Calculated properties

At the PBEsol level, Na₂Zn₂SiSe [P4mm, no. 99] (+1.5% biaxial strain in the (001) plane) shows a lattice constant a of 4.222 Å, a lattice constant c of 6.998 Å, a density of 3.777 g/cm³, a mean distance to the nearest neighbour of 2.683 Å, a shortest distance from Se to its first shell of neighbours of 2.782 Å and a longest distance from Se to its first shell of neighbours of 3.084 Å.
At the PBEsol level, Al₂Ga₂P₃As [Pm, no. 6] (-1.6% uniaxial strain along [100]) shows a lattice constant a of 6.292 Å, a lattice constant b of 3.898 Å, a lattice constant c of 6.746 Å, a density of 3.626 g/cm³, a mean distance to the nearest neighbour of 2.362 Å and a shortest distance from Ga to its first shell of neighbours of 2.350 Å.
At the PBEsol level, Ni2MgSn [Fm-3m] shows a lattice constant a of 6.092 Å, a density of 7.649 g/cm³ and a mean distance to the nearest neighbour of 2.638 Å. Experimentally, Ni2MgSn (Fm-3m) has a = 6.05 Å.
According to PBE+U, Li3TlCr2F12 [P-3] has a lattice constant a of 5.135 Å and a lattice constant c of 9.502 Å.